Simulation summary

Formula & Space group & Case & Theory & Remark & Result \\
\hline
hafnium(IV) oxide (HfO2) & Pca21 & Si–Ta defect pair (Si_Hf–Ta_Hf), charge +1, C1 symmetry, local vibrational mode: the highest of 3 & r2SCAN meta-GGA & the structure may be metastable in r2SCAN & normalized kinetic energy distribution (KED) weight in the mode for a neighboring O atom 1.67 Å away from the defect's Si 0.39; fraction of the mode's kinetic energy localized on the defect's Si atom 0.25; normalized kinetic energy distribution (KED) weight in the mode for a neighboring O atom 1.65 Å away from the defect's Si 0.14; normalized kinetic energy distribution (KED) weight in the mode for a neighboring O atom 1.70 Å away from the defect's Si 0.14 \\
In on Hf's site near the interface of amorphous HfO2 on amorphous InGa3Zn2O8 & - & 1.4 Å into the amorphous HfO2 from interface 2, at a site bonded to 6 O, Fermi level at the VBM of amorphous InGa3Zn2O8, against tetragonal In and hcp Hf & r2SCAN meta-GGA & one site in one model; not checked against measurements & formation energy of the 0 charge state 7.53 eV; formation energy of the -1 charge state 7.72 eV \\
diamond cubic elemental silicon & Fd-3m & Al–Au defect pair (Al_Si–Au_Si), ground-state configuration in each charge state & HSE06 hybrid DFT & the spin is unsure & (+1/0) charge transition level above the VBM at -1.5% hydrostatic volume change 0.163 eV; (+1/0) charge transition level above the VBM at +1.5% hydrostatic volume change 0.162 eV; defect level (+1/0) above Ev with -2% biaxial strain in the (001) plane, in the energetically preferred orientation 0.155 eV; defect level (+1/0) above Ev with +2% biaxial strain in the (001) plane, in the energetically preferred orientation 0.053 eV; Fermi level above EV at which the stable charge state changes between +1 and 0, for the lowest-energy defect orientation at -1% strain under uniaxial stress along [110] 0.089 eV; Fermi level above EV at which the stable charge state changes between +1 and 0, for the lowest-energy defect orientation at +1% strain under uniaxial stress along [110] 0.159 eV \\
rhodium (111) surface, bare before adsorption, with 4.0 × 10¹⁴ I atoms/cm² adsorbed & - & reaction 1/2 I2(g) → I(surface), surface unit cell of 0.75 nm² & RPBE//r²SCAN+rVV10 & r2SCAN+rVV10 missed its lab check; r2SCAN+rVV10's magnetism here may be an artefact & integral reaction energy at this coverage, averaged from zero coverage -1.54 eV; mean energy change of the reaction on going from 1.3 nm⁻² to this coverage -1.50 eV \\
single Pt atom adsorbed on Al(100) & - & - & DFT (PBEsol) & the same calculation in r2SCAN+rVV10 missed its lab check on barriers; the adatom is partly embedded, or the surface buckles under it & lowest hopping diffusion barrier 2.332 eV \\
zero-bias junction of FE Hf0.5Zr0.5O2(001) (Pca2_1) with O-terminated IrO2(100) on both sides & - & 8 cation planes thick, ordered alloy, rutile IrO2 strained to fit the film, abrupt single-domain model, polarization counted from cubic fluorite, with 1 O removed for each outermost cation at its top interface, polarized toward the top interface, planes counted from the interface that the polarization points away from & r²SCAN+rVV10 & not checked against measurements; some inner layers became tetragonal or distorted; an electrode reconstructed & mean Bader charge per cation in cation plane 7 2.66 e; mean Bader charge per cation in cation plane 8 2.42 e \\
titanium (Ti) & P63/mmc & diffusion of interstitial Zn & PBEsol on r²SCAN geometries & not checked against measurements & dissolution energy of Zn at the rate-limiting saddle point (reference: bulk zinc) 2.38 eV; true interstitial energy above the ground-state configuration on a host lattice site 0.48 eV \\
La-doped antipolar orthorhombic Pbca Hf0.5Zr0.5O2 with 12.5% La on the cation sites and 3.12% charge-compensating O vacancies on the O sites & - & lattice-matched to the polar phase's (111) plane under 0% biaxial strain, own minimum-energy orientation, cation disorder from a single Hf14Zr14La4O62 SQS & r²SCAN+rVV10 & - & effective coordination of O atoms 3.2; mean bond distance of O to its bonded neighbours 2.148 Å \\
oxidation of the Ge-Si linkage of the cluster GeH(SiH3)(OH)-SiH3, modelling SiGe, by aqueous CH₃COOOH in the presence of HF & - & +3 explicit H2O, [preassociated etchant] = 1 M, stepwise oxidation & ωB97M-V/SMD//B3LYP-D4 & this method missed its lab check & relative Gibbs energy of the pre-reactive complex (25 °C, separated reactants as zero) 19.9 kJ mol⁻¹; Gibbs energy change at 25 °C on going from the separated reactants to transition state 1 (Si-O formation accompanied by 3 H transfers) 66.1 kJ mol⁻¹; Gibbs free energy of the intermediate (bond intact) relative to the separated reactants at 25 °C 61.6 kJ mol⁻¹; Gibbs energy of the second transition state relative to the separated reactants (Ge-O forms, Ge-Si breaks, O-O breaks and 3 H transfers, 25 °C) 81.1 kJ/mol; ΔG(separated reactants → product complex) at 25 °C -437.4 kJ mol⁻¹ \\
wurtzite aluminium nitride & P63mc & Zn–H defect pair (Zn_Al–H_i), charge -1, spin 1/2, about Cs symmetry, nucleus: Zn with 4 N at 2.01 to 2.04 Å, part of the defect, 2.37 Å from the atom with the most spin & HSE06 hybrid DFT & this charge is never the stable one; the isotropic part lacks core polarization & ⁶⁷Zn principal hyperfine coupling constant (smallest in magnitude) 2.49 MHz; ⁶⁷Zn principal hyperfine coupling constant (intermediate in magnitude) 2.53 MHz; ⁶⁷Zn A-tensor principal value (largest by magnitude) 3.37 MHz \\
V_O containing one H in a-SnO2 & - & charge: -1, H–Sn bond: 1.80 Å, nearest O to H: 2.54 Å & r2SCAN meta-GGA & a learned potential made the glass; this method's wavenumbers just missed their lab check & wavenumber of the stiffest harmonic H mode 1489 cm^-1; Bader charge of H -0.45 e \\
amorphous mixed oxide of indium, gallium and zinc in the atomic proportions 3:1:1 & - & Ga atom (bonded to 4 O at 1.81 to 1.86 Å), no defects, quench #8 & HSE06 on r²SCAN geometries & such values missed their lab check; a learned potential made the glass; the sign means little, as η is near 1 & ⁷¹Ga quadrupole coupling constant (C_Q) 11.9 MHz \\
non-crystalline In-Ga oxide of metal composition In:Ga = 1:2 & - & O atom (neighbours Ga at 1.88 Å (which has 5 O), Ga at 2.02 Å (6 O), In at 2.17 Å (6 O), In at 2.33 Å (6 O); 2.68 Å from the defect) at an O vacancy (charge +2; the missing O was bonded to 1 In and 2 Ga; nearest metals Ga at 2.1 Å, In at 2.1 Å, Ga at 2.2 Å, Ga at 2.6 Å and Ga at 3.4 Å) & r²SCAN with half a core hole & such values missed their lab check; a learned potential made the glass; includes a lasting rearrangement of the glass & O K-edge onset energy relative to that of the same atom in the defect-free cell -0.10 eV; ΔE_centroid (O K-edge XAS, relative to the same atom without the defect) -0.48 eV \\
amorphous mixed oxide of indium, gallium and zinc in the atomic proportions 2:3:1 & - & 36 Ga atoms, no defects, quench #8 & r2SCAN meta-GGA & not checked against measurements; a learned potential made the glass & mean initial-state ΔEB(Ga 1s) for the 20 sites with Ga–O coordination number 4 (zero at the mean of all Ga sites) -0.01 eV; mean initial-state ΔEB(Ga 1s) for the 16 sites with Ga–O coordination number 5 (zero at the mean of all Ga sites) 0.02 eV \\
hydroxylated anatase TiO2(001) surface (4.7 terminal OH/nm²) & - & N atom (in C10H31N5Ta; bonded to 2 C and Ta; one of 4 alike) of reacted Ta(NMe2)5 (turned into C10H31N5Ta (with H from the slab, on O)), at a coverage of 0.78/nm² & r²SCAN ΔSCF on r²SCAN+rVV10 geometries & not checked against measurements; the real surface's full reconstruction is left out; other products may be lower & shift of the N 1s binding energy relative to N bonded to 2 C and Ta in gaseous Ta(NMe2)5, mean over 5 alike atoms -0.01 eV; initial-state term of the N 1s BE shift, ref. N bonded to 2 C and Ta in gaseous Ta(NMe2)5 (average of 5 such atoms) 0.90 eV; screening part of the nitrogen 1s chemical shift, ref. N bound to 2 C and Ta in gaseous PDMAT, averaged over 5 such atoms -0.91 eV \\
IGZO (ZnInGaO4) & R3m & Co-for-Zn substitution, BTE-RTA, 300 K, ordered host, q = 0, spin moment 3 μB per defect, n_def = 1 × 10²⁰ cm⁻³ & HSE06 (partly with r²SCAN force constants) + T-matrix and Boltzmann transport & the same calculation in r2SCAN missed its lab check; leaves out scattering by the defect's spin or reorientation; the real, disordered material conducts heat much less well & phonon frequency at 50% thermal conductivity accumulation 1.9 THz; MFP below which phonons contribute 50% of the lattice thermal conductivity 160 nm \\
bare Mo(110) & - & band of the symmetric C-H stretch of CH3 bonded to three Mo (one mode per cell) at the reacting site after the step NMe2* → NMe* + CH3* (earlier: NMe2 is adsorbed alone), 1.1 nm² cell & r²SCAN+rVV10 & such values missed their lab check in r2SCAN+rVV10; the product may have lower forms & ω_harm 2736 cm^-1; anharmonic vibrational frequency in the Morse approximation 2582 cm^-1; harmonic frequency with H replaced by D 1970 cm^-1 \\
amorphous In-Ga-Zn oxide (In:Ga:Zn = 1:1:2) & - & O atom (neighbours Ga at 1.86 Å (which has 4 O), Zn at 1.94 Å (4 O), Zn at 2.01 Å (4 O), In at 2.32 Å (6 O)), defect-free, quenched sample 7 & r2SCAN meta-GGA & not checked against measurements; a learned potential made the glass & O 1s binding energy shift in the initial-state approximation, relative to the O mean in the pristine film 0.30 eV \\
non-crystalline Ga-Zn oxide of metal composition Ga:Zn = 1:2 & - & Zn atom (bonded to 4 O; 3.17 Å from the defect) at an O vacancy (charge +2; the missing O was bonded to 1 Ga and 3 Zn; nearest metals Ga at 2.1 Å, Zn at 2.3 Å, Zn at 2.4 Å, Zn at 2.5 Å and Zn at 3.2 Å) & r2SCAN meta-GGA & such values missed their lab check; a learned potential made the glass & nuclear quadrupole coupling constant C_Q of ⁶⁷Zn -16.7 MHz; asymmetry ηQ of the quadrupole coupling tensor 0.45 \\
amorphous SiO2 with 2.1 OSiMe3 and 2.1 OH per nm² & - & surface C atom (bonded to 3 H, and to C of the adsorbate; 0.2 Å above the adsorbate-free surface's top heavy atom) beside reacted MeCHO (turned into C3H7O (with CH3 from the slab, on Si)), coverage 0.69 per nm² & HSE06 ΔSCF on r²SCAN+rVV10 geometries & its lab check passed, but had no case like this; one small patch, and a learned potential made the glass; the surface is metastable, as it has a lower form; other products may be lower & C 1s binding energy (referenced to the vacuum level of the adsorbate-free surface, calibrated to one measured line) 289.37 eV \\
the reaction AlI3* → AlI2* + I* on Al/Ni-terminated NiAl(110) precovered with 2.4 acac per nm² & - & 1.64 nm² cell, acac: acetylacetonate & RPBE//rev-vdW-DF2 & the saddle has no imaginary mode on a rigid slab; DFT didn't follow the whole path & apparent activation barrier, referenced to the gas-phase reactant 0.70 eV \\
amorphous In-Zn oxide (In:Zn = 1:3) & - & Zn atom (bonded to 4 O at 1.93 to 2.14 Å), defect-free, quenched sample 7 & HSE06 on r²SCAN geometries & such values missed their lab check; a learned potential made the glass & nuclear quadrupole coupling constant C_Q of ⁶⁷Zn 20.9 MHz \\
S occupying Cu sites at the (211) twin boundary of θ-CuAl2 & - & solute coverage of one atom per 0.74 nm² & r2SCAN meta-GGA & not checked against measurements; the solute relaxes over 1 Å off that site & segregation energy from its most stable form, off the lattice sites beside an empty Cu site, in bulk CuAl2 (negative if bound) (most stable site) -0.50 eV \\
bare WC(0001), ending in W & - & ordered monolayer of the carboxylic acid C19H38O2 (R-COOH → RCOO* + ½ H2, R = octadecyl) & BEEF-vdW on rev-vdW-DF2 geometries & not checked against measurements; a small difference, which magnifies errors; at one density or more, a carboxylate has bent over, and binds through its carbon too & reaction energy per additional molecule as coverage goes from 3.90 to 4.55 nm⁻² (negative if favourable) -0.8 eV; reaction energy per additional molecule as coverage goes from 4.55 to 5.47 nm⁻² (negative if favourable) -1.8 eV \\
Al3 Ru2 & I4/mmm & freestanding 2.14 nm thick membrane with (001) surface orientation, made, 15-atomic-layer slab, both surfaces Al-terminated, unrelaxed spacing of 1.26 Å to the subsurface Ru layer, T = 300 K, transport along [110] & r2SCAN meta-GGA & not checked against measurements & ballistic conductance per unit width at E − EF = -0.2 eV 15.5 G₀/nm; ballistic conductance per unit width at E − EF = -0.1 eV 14.5 G₀/nm; ballistic conductance per unit width at E − EF = +0.1 eV 12.7 G₀/nm; ballistic conductance per unit width at E − EF = +0.2 eV 11.9 G₀/nm \\
C & Fd-3m & Al on C's site next to Ge on C's site, charge +1, atom: C with 3 C at 1.51 to 1.53 Å and 1 Ge at 1.82 Å, 1.8 Å from the defect & HSE06 ΔSCF on r²SCAN geometries & such values missed their lab check; one k-point can split like atoms by about 0.3 eV & C 1s core-electron binding energy shift (ΔCEBE) relative to the pristine lattice -0.57 eV \\
non-crystalline Ga-Zn oxide of metal composition Ga:Zn = 2:1 & - & O atom (bonded to 2 Ga and 2 Zn; 3.98 Å from the defect) at an O vacancy (charge +2; the missing O was bonded to 2 Ga and 1 Zn; nearest metals Ga at 2.1 Å, Zn at 2.1 Å, Ga at 2.5 Å, Zn at 2.8 Å and Ga at 3.1 Å) & HSE06 on r²SCAN geometries & such values missed their lab check; a learned potential made the glass; includes a lasting rearrangement of the glass & C_Q (e²qQ/h) of ¹⁷O 2.28 MHz \\
C-type scandium sesquioxide & - & N–Zr defect pair (N_O–Zr_Sc), charge 0, C1 symmetry, local vibrational mode: the only one & r2SCAN meta-GGA & its lab check passed, but had no case like this & harmonic vibrational wavenumber 756 cm^-1; localised-mode wavenumber in the harmonic approximation for ¹⁵N rather than ¹⁴N on the defect's N site 741 cm^-1 \\
regular As-As bond near the Al2O3/As-terminated GaAs(001) interface & - & 1.0 Å into the GaAs from interface 1, the upper As-terminated (001) face of GaAs against Al2O3, at a site bonded to 1 As + 2 Ga & r2SCAN meta-GGA & one site in one model; one charge is only metastable; the same calculation in HSE06 missed its lab check & defect transition level (0/-1) above EV of GaAs 1.24 eV \\
V_O–H pair near the amorphous SiO2/1L MoS2 heterointerface & - & z = 1.8 Å into amorphous SiO2, with z = 0 at interface 1 & HSE06+D3(BJ) & one site in one model & net spin magnetic moment in charge state +1 0.00 Bohr magnetons; nearest-neighbour distance of the H atom (H–Si), q = +1 1.468 Å; intrinsic atomic orbital (IAO) partial charge of H in charge state +1 -0.17 e \\
parallel-plate capacitor of wurtzite-type Al0.67Sc0.33N(0001) with both Mo(110) plates grounded & - & 8 cation planes thick, ordered alloy with zigzag chains of the rarer cation, bcc Mo strained to fit the film, abrupt single-domain model, with W in place of the metal of the electrode's first plane at its top interface, polarized away from the top interface & r²SCAN+rVV10 & the same calculation in HSE06 missed its lab check & Φn (P pointing away from the interface) 1.02 eV; Φn (P pointing toward the interface) 1.43 eV; p-type Schottky barrier with polarisation pointing away from the interface 2.32 eV; hole Schottky barrier height with polarization pointing toward the interface 1.90 eV \\
SiH3Cl/NbSi2(10-12) (Si termination, N(CH3)2 precoverage 3.9 nm⁻²) & - & 1.53 nm² surface supercell & rev-vdW-DF2 & this method missed its lab check on clean surfaces; an adsorbed state may be short-lived & adsorption energy (negative values indicate binding) -0.32 eV \\